Computed values

We ran r²SCAN with HSE06 band edges on Ag vacancy in Ag2WO4 (Pnnm) (site 4e at 0 0 0.28, in equilibrium with the phases into which the crystal would decompose) (remark: further charges may be stable) and found that its formation energy ΔE$_f$ with the Fermi level at the center of the bandgap is 0.21 eV.

When antisite S on the Zn sublattice (S$_{\mathrm{Zn}}$) in orthorhombic ZnCd$_2$S$_3$ (Imm2) is calculated with DFT-HSE06, the (2-/-) thermodynamic transition level above the valence band edge is 1.94 eV and the (2-/-) thermodynamic transition level below the conduction band edge is 0.42 eV.

We ran r²SCAN+rVV10 with HSE06 band edges on Pr on Sr's site in SrMg2Sb2 (P-3m1) (in the growth that favours it most) and found that its defect formation energy ΔH$_D$,q (q = +1, E$_F$ = E$_V$) is -0.94 eV and its defect formation energy ΔH$_D$,q (q = 0, E$_F$ = E$_V$) is 0.37 eV.

When the orthorhombic Nb$_{14}$Ba$_4$O$_{23}$ (010) surface (Cmmm) (outermost layer Nb$_4$O$_5$, subsurface Nb$_4$O$_5$ and, on the other side, outermost layer Ba$_2$NbO$_4$, subsurface Nb$_4$O$_5$ and Ba$_2$NbO$_4$) is calculated with DFT-r2SCAN, the mean surface energy γ is 1.18 J/m^2 and the azimuthally averaged mean surface stress (tensile > 0) is 2.6 N/m.